compound & theory & remark & result \\
\hline
ZnSe$_{0.6875}$Te$_{0.3125}$/Ge heterostructure, coherently strained to (110)-oriented GaAs & HSE06 with spin–orbit coupling & - & hole barrier from the first layer into the second -0.994 eV; computed first layer's gap 1.943 eV; computed second layer's gap 0.711 eV \\
single-layer SnS$_{2}$ contacted by Ti(10$\bar{1}$1) & r2SCAN+rVV10 with HSE06 band edges & the sheet didn't stay whole; this method failed a lab check: a barrier's change between two contacts, against spectra & electron barrier 0.516 eV; hole barrier 1.947 eV \\
monoclinic CuAl(10$\bar{1}$)/cubic AlP(100) interface & r2SCAN+rVV10 & - & shortest distance across 2.29 Å; interface dipole -0.02 eV \\
tetragonal PdHg(101)/wurtzite-derived Mg$_{2}$PN$_{3}$(100) interface & r2SCAN+rVV10 & this method failed a lab check: work of separation & work of separation 0.99 J/m² \\
a-Ta$_{0.7}$Si$_{0.3}$O$_{1.43}$N$_{0.61}$ deposited on InAlAs$_{2}$ & r2SCAN with hybrid band edges & a learned potential made the glass; this method failed its lab check & electron barrier 0.884 eV; hole barrier 2.088 eV \\
ScRh on 4H-SiC(0001) & DFT (r2SCAN) & - & interface energy 1.62 J/m² \\
Pd(111) on a baddeleyite-type ZrO$_{2}$($\bar{1}$11) substrate & r2SCAN+rVV10 & this method failed a lab check: a work of adhesion's change between two substrates & work of separation 1.32 J/m²; work of adhesion (at most twice the metal's surface energy) 1.32 J/m²; contact angle 108 degrees \\
La$_{2}$Sn$_{5}$/In$_{2}$AsP(001) Schottky contact & r2SCAN with HSE06 band edges & this method failed its lab check & electron barrier -0.51 eV; hole barrier 1.26 eV \\
LuSi on Si(111) & DFT (r2SCAN) & - & interface energy 0.97 J/m² \\
hexagonal Zn(0001)/cubic ScPtSb(110) interface & r2SCAN+rVV10 & this method failed a lab check: work of separation & work of separation 1.43 J/m² \\
Pbam Pb3O4(100) on Ia-3 Mg3P2(110) & r2SCAN+rVV10 & - & work of separation 1.44 J/m²; shortest distance across 1.69 Å; interface dipole -0.09 eV \\
PbHfO3/LaScO3 on PbHfO3(001) & a dielectric-dependent hybrid with spin–orbit coupling & this method failed a lab check: barrier for electrons & electron barrier from the first layer into the second 1.793 eV \\